Calculated properties

Crystal  Space group  Case  Functional  Remark  Result
Ti$_{6}$CoPt  I4/mmm  -2% biaxial strain in the (001) plane  hybrid DFT (HSE06)  -  calculated bandgap energy 0.00 eV
tetragonal Fe2SmC2  I4/mmm  +3% (100) biaxial strain  DFT-PBEsol  -  electronic DOS in a window of about ±0.2 eV centered on the Fermi energy 2.013 states/eV per atom; DOS spin polarization near E$_{F}$ 71.51 %; largest single-site spin moment (m$_{max}$) 5.557 μ_B; strain energy per atom 18.78 meV/atom; avg. in-plane stress (+ = tension) 8.094 GPa
Li$_{4}$Pb$_{2}$S$_{5}$O  Cm  -  SevenNet-0 (machine-learned potential)  -  lowest zone-center optical phonon frequency (negative if imaginary) 29.39 cm⁻¹
RbSeO$_{2}$F  P2$_{1}$/m  -0.8% biaxial strain in the (001) plane  MACE-MPA-0 (machine-learned potential)  -  volume per atom 22.4 Å³ per atom
TaMnPd6  P4/mmm  -  MACE-MPA-0 (machine-learned potential)  -  volume per atom 15.5 Å³ per atom
HgAlSbS  R3m  -  PET-OMat-S (machine-learned potential)  -  bulk modulus 43 GPa
Sc$_{3}$Au$_{2}$Ag  P4/mmm  -  DFT-PBEsol  -  lowest zone-center optical phonon frequency (negative if imaginary) 54.41 cm⁻¹
Mo$_{2}$CrRuN$_{4}$  P3m1  P3m1 order with 4% unlike pairs  rMS-RPBEl  doubtful: it includes the strain energy of another functional's geometry  relative energy vs. the P$\bar{3}$m1 ordering with 18% heteroatomic pairs 23.08 meV/atom
Zr$_{3}$Rh  Pm$\bar{3}$n  on the lattice of Nb3Rh  MS-B86bl  -  electronic DOS in a window of about ±0.2 eV centered on the Fermi energy 0.984 states/eV per atom
La$_{4}$MoSbSe$_{2}$  P2/m  -  DFT (r2SCAN)  -  net spin moment 0.15 Bohr magnetons per atom
Nb$_{5}$W$_{4}$Co  P4/mmm  -1.5% biaxial strain in the (100) plane  DFT (r2SCAN)  not the ground state; doubtful  electronic DOS in a window of about ±0.2 eV centered on the Fermi energy 0.718 states/eV per atom; strain energy per atom 9.328 meV/atom; avg. in-plane stress (+ = tension) -5.752 GPa
Ti$_{3}$Ga$_{4}$  Immm  -1% uniaxial strain along [100]  DFT (r2SCAN)  -  volume per atom 15.7 Å³ per atom
TeSeO$_{4}$  C2  -  B1WC  doubtful: it includes the strain energy of another functional's geometry  relative energy E$_{rel}$ (reference: Pmmn ordering) -5.063 meV/atom
La3Au2  I4/mmm  -  WC  -  electronic DOS in a window of about ±0.2 eV centered on the Fermi energy 1.054 states/eV per atom
In2AlSb3  I4/mmm  -3% uniaxial strain along [110]  OFR2  -  calculated bandgap energy 0.00 eV
Sn2H4O2SSe  Pc  -  rVV10  -  hole effective mass (harmonic mean over directions) 1.265 mₑ
ZnTi$_{2}$O$_{4}$  Cmcm  -  DFT (r2SCAN)  -  enthalpy of formation -2.68 eV/atom
UCr2  Imma  -  DFT-PBEsol  -  volume per atom 14.4 Å³ per atom
TiV5  Cmmm  -  DFT (r2SCAN)  -  bulk modulus 173 GPa
AgAuIn$_{2}$Te$_{4}$  I$\bar{4}$  -  DFT (r2SCAN)  -  volume per atom 33.6 Å³ per atom
ZnWSe$_{4}$  P2/c  -  PET-OMAD-S (machine-learned potential)  -  enthalpy of formation -0.20 eV/atom
In$_{4}$Al$_{2}$N$_{3}$As$_{3}$  P3m1  -  DFT (r2SCAN)  -  volume per atom 19.7 Å³ per atom
HfZrO$_{2}$Se$_{2}$  Pmm2  at 2.5 GPa  DFT-PBEsol  -  largest Se–ligand distance in the first coordination shell 2.750 Å; volume change -2.334 %
TaCo$_{2}$B$_{4}$  Immm  -  RPA@r2SCAN  -  enthalpy of formation -0.45 eV/atom